- decomposition of adsorbed HCOOH to adsorbed HCO and adsorbed OH on the Ni(111) surface: rev-vdW-DF2 (remark: this method missed its lab check) transition-state energy relative to the adsorbed reactant 0.72 eV, transition-state energy referenced to the vapor-phase reactant 0.05 eV
- 2H-aluminum nitride, (Va_N–O_N) defect complex, charge -1, spin 1/2, about Cs symmetry, nucleus: Al with 3 N at 1.91 to 1.95 Å, 2.65 Å from the atom with the most spin, mean of 2 alike: HSE (remark: the isotropic part lacks core polarization) principal ²⁷Al hyperfine coupling of smallest magnitude 318 MHz, ²⁷Al principal hyperfine constant Aii (middle in magnitude) 324 MHz, largest-magnitude principal value of the ²⁷Al hyperfine tensor 380 MHz
- Hf(MeCp)2Me(OMe) adsorbed on bare Cu2O(111), coverage 0.81 per nm², reacted: split into HfC13H17O (on O) and CH3 (on Cu), 1 Hf-C bond opened: RPBE-D3//r²SCAN+rVV10 (remark: not checked against measurements; other products may be lower) reactive adsorption energy from the gas (negative if exothermic) -2.97 eV
- 4H-silicon carbide, Nb_C, off-center Nb_C at the k site of the 4H polytype, q = +2, 1 unpaired electron, 1×10²⁰ defects cm⁻³, without phonon-carrier scattering, isotropic average: r²SCAN + T-matrix and Boltzmann transport (remark: this method missed its lab check on dopants that give free carriers; leaves out scattering by the defect's spin or reorientation) κ_lat at 300 K with the defects modeled as pure mass disorder 175 W/mK
- monoclinic HfO2 (P21/c), Si on Hf's site next to interstitial N, charge 0, spin 1/2, about C1 symmetry, nucleus: O with 1 Si at 1.85 Å and 3 Hf at 2.21 to 2.49 Å, 2.68 Å from the atom with the most spin: r²SCAN on HSE06 geometries (remark: this charge is never the stable one; in a test radical the isotropic part was over 25% off the all-electron value) Fermi contact hyperfine coupling a_iso of ¹⁷O -5.41 MHz, anisotropic ¹⁷O hyperfine coupling constant b (A∥ = a + 2b) -2.61 MHz
- a-SiOₓ with x = 1.5 and one extra Ga atom, Fermi level in the centre of the gap: PBEsol on r²SCAN geometries (remark: not checked against measurements; the glass is a bond-switching model) energetically favoured charge state 1 e
- a-In–Ga–Zn–O with cation ratio In:Ga:Zn = 1:3:6, O atom (bonded to 1 In and 3 Zn at 1.93 to 2.21 Å), quenched sample no. 3, free of defects: r²SCAN (remark: such values missed their lab check; a learned potential made the glass) nuclear quadrupole coupling constant C_Q of ¹⁷O 2.31 MHz, quadrupole asymmetry parameter η 0.14
- fluorite-type CoSi2 (Fm-3m), Ru migration by the vacancy mechanism, path: the lowest for long-range travel, on Co's site, paired with a vacancy of Co: RPBE (remark: a rival form or path lies close; not checked against measurements) pressure derivative of the migration barrier, dE_m/dP 6.0 Å³, rate of change of the diffusion barrier with equibiaxial tensile strain in the (001) plane, lowest value over orientations -210 meV/%, strain derivative of the migration barrier for biaxial strain in the (001) plane (tensile positive), maximum over orientations 72 meV/%, min. dE_m/dε over orientations (uniaxial stress ∥ [100], tensile ε > 0) -88 meV/%, max. dE_m/dε over orientations (uniaxial stress ∥ [100], tensile ε > 0) 85 meV/%
- a-In–Ga–Zn–O with cation ratio In:Ga:Zn = 3:1:1, O atom (bonded to 3 In and 1 Zn; 2.79 Å from the defect) at an O vacancy (charge +2; the missing O was bonded to 4 In; nearest metals In at 2.3 Å, In at 2.4 Å, In at 2.5 Å, In at 2.6 Å and In at 3.6 Å): r²SCAN (remark: not checked against measurements; a learned potential made the glass; without the cell's charged background, about 0.2 eV higher per unit of positive charge; with the core hole its sign may differ) O 1s XPS binding energy shift (initial-state approximation) referenced to the mean of all O sites in the defect-free film 0.57 eV, initial-state O 1s core-level shift (CLS) from the same atom's binding energy in the pristine structure 0.63 eV
- antipolar orthorhombic (Pbca) Hf0.5Zr0.5O2 with La on 6.25% of the cation sites and compensating vacancies on 1.56% of the O sites, clamped to the polar phase's (111) plane at +2% biaxial strain, in its own lowest orientation, one quasi-random Hf15Zr15La2O63 cell: r²SCAN+rVV10 (remark: not checked against measurements) energy referenced to the polar Pca21 film -9.8 meV per formula unit
- SiBrCl3 adsorbed on Si-terminated HfSi(210) (axes b < c < a): optB88-vdW//rev-vdW-DF2 (remark: the same calculation in rev-vdW-DF2 missed its lab check) adsorption energy ΔE_ads (exothermic negative) -0.84 eV, ΔEf [HCl(g)/SiH4(g)/HBr(g)/H2(g) reference] -4.05 eV
- first transition state in the aqueous cleavage of the Si-O bond of Si(OSi(OH)3)(OH)2-OSi(OH)3 (a cluster model of SiO2) by acid hydrolysis with H3O⁺, 3 further explicit waters, etchant at 1 mol/L, associative path; at this point: Si-O forms: ωB97M-V/SMD//B3LYP-D4 Wiberg index of the scissile Si–O bond to the leaving group 0.60, IAO net charge q(Si) of the central atom 1.91 e, IAO charge q(O) of the leaving atom -1.01 e, WBI(Si–O, forming) 0.20
- the reaction IrCl(CO)3* + AlCl3* → Ir(CO)3* + AlCl4* on Al/Ir-terminated IrAl(110): harmonic transition-state theory on optB88-vdW//rev-vdW-DF2 (remark: the same calculation in rev-vdW-DF2 missed its lab check on barriers; only an estimate, as no saddle converged; further bonds break past the saddle) lg(kf/s⁻¹) at 200 °C, site-normalised, unit coverages 9.7, lg(kf/s⁻¹) at 300 °C, site-normalised, unit coverages 10.3, lg(kf/s⁻¹) at 400 °C, site-normalised, unit coverages 10.7, log10(k_rev/s⁻¹) at 300 °C, per site at unit coverages 8.5
- dissociation of adsorbed Mo(NH2)Br into adsorbed Mo(NH2) and Br on Mo/N-terminated β-Mo2N(001): harmonic transition-state theory on rev-vdW-DF2 (remark: this method missed its lab check on barriers) log10(k_rev/s⁻¹) at 300 °C, per site at unit coverages 11.3
- Mo (Im-3m), free-standing 2.11 nm diameter [111] nanowire, 61 atoms per repeat, 300 K, current along the wire, by projection on atomic spheres: r²SCAN (remark: the k-mesh may miscount a channel) proportion of the total ballistic conductance G_bal on atoms with reduced coordination 55.0 %
- gas-phase dissociative electron attachment e⁻ + Ti(vinyl)Cl3 → TiCl3⁻ + C2H3: B2GP-PLYP-D3(BJ)//ωB97X-D3(BJ) (remark: not checked against measurements) 0 K thermochemical threshold energy 0.73 eV
- gaseous SiH(NCO), name: hydrido(isocyanato)silicon: PBE0-D3(BJ)//ωB97X-D3(BJ) (remark: not checked against measurements) vertical ionization energy 9.01 eV, AIE 8.67 eV, vertical electron affinity (VEA) 1.16 eV, electron affinity (adiabatic) 1.33 eV, vertical detachment energy of the anion 1.49 eV
- polar orthorhombic ZrO2 (space group Pca2_1) with 6.25% of the cations replaced by Ga and 6.25% by Ta, σ = 0, Zr28Ga2Ta2O64 SQS (one configuration), lowest path found for P reversal of 32 f.u., no constraint on the path: HSE06 on r²SCAN+rVV10 geometries (remark: not checked against measurements) ferroelectric switching energy barrier 12.4 meV per formula unit
- monoclinic arsenic telluride, Ga_As, Wyckoff position 4i, 6-fold coordinated by Te, average bond length 2.88 Å: DD-RSH-CAM r_min(Ga–Te), charge state q = 0 2.63 Å, magnitude of the Ga displacement from its lattice site for defect charge 0 0.82 Å
- clean Ru(0001) surface, surface Ru atom (bonded to 9 Ru, and to Hf of the adsorbate; level with the adsorbate-free surface's top heavy atom) beside intact adsorbed HfCp2Cl2, adsorbate coverage of 0.99 per nm²: RPBE ΔSCF on r²SCAN+rVV10 geometries (remark: its lab check passed, but had no case like this; at best metastable, as a reacted form is lower) Ru 3d5/2 binding energy (referenced to the Fermi level, calibrated to one measured line) 279.46 eV, Ru 3d5/2 core-level shift with respect to the substrate line -0.54 eV
- amorphous AlOF (a-AlOF), reaction Al(CH3)2* + F* → Al vacancy + AlF(CH3)2(g) at a top Al atom (originally bonded to 4 F and 2 O), rebuilt surface, 1.39 nm² simulation cell: r²SCAN+rVV10 (remark: not checked against measurements; a state may be metastable; one site of one small amorphous model) energy to desorb the etch product 4.19 eV
- the aqueous equilibrium [TiO(H2O)5]²⁺ + NH3 ⇌ [TiO(NH3)(H2O)4]²⁺ + H2O: r²SCAN-D4/SMD//B3LYP-D4 with no outer waters (remark: not checked against measurements, and ωB97M-V/SMD's mean absolute error on binding constants is 8.1 log units) common logarithm of the reaction equilibrium constant at 25 °C 5.4
- H-covered amorphous InGaZnO4 (15.5 H/nm², initially bare), simulation cell with a 1.16 nm² cross-section parallel to the surface: r²SCAN+rVV10 (remark: a rebuilt layer, which a real surface needn't reach; electrons probably enter the slab's conduction band, so it's sensitive to the cell and method; from a provisional projection; one patch of a glass that a learned potential made) initial-state average ICOHP of the back bonds to O left unbroken, for surface Zn that gains 1 added H neighbours -2.06 eV, final-state average ICOHP of the unbroken back bonds to O of surface Zn atoms having 1 added H neighbours -1.61 eV
- gaseous GeMe3(OSiH3): PBE0-D3(BJ) Ge-C bond distance, center to ligand 1.942 Å, Ge-O bond distance, center to ligand 1.794 Å, IAO net atomic charge on the central germanium atom 1.23 e, Q_Bader of the central Ge 1.84 e